Calculated properties

We ran r2SCAN on HSE06 geometries on Mo on In's site next to Si on In's site in bixbyite In2O3 [Ia-3] (charge +2, spin 1, on the In site with 6 O at a mean 2.19 Å and the In site with 6 O at a mean 2.19 Å, about C1 symmetry, nucleus: In with 6 O at 2.13 to 2.29 Å, 3.34 Å from the atom with the most spin) and found that its e²Qq/h of ¹¹⁵In is 111 MHz and its ∫(ρ↑ − ρ↓) dV over the atom's Voronoi cell is 0.013 electrons.
We ran DD-PBE0 on HSE06 geometries on a pair made of a substitutional W impurity at the In site and a substitutional Mg impurity at the Zn site (WIn–MgZn) in GaInO4Zn [P2/m, no. 10] (Ga and Zn ordered in rows, charge +2, spin 1/2, on the In site with 6 O at a mean 2.19 Å, about C1 symmetry, nucleus: In with 6 O at 2.13 to 2.29 Å, 3.35 Å from the atom with the most spin, mean of 2 alike) (remark: sensitive to the k-mesh) and found that its e²Qq/h of ¹¹⁵In is 166 MHz and its ∫(ρ↑ − ρ↓) dV over the atom's Voronoi cell is 0.015 electrons.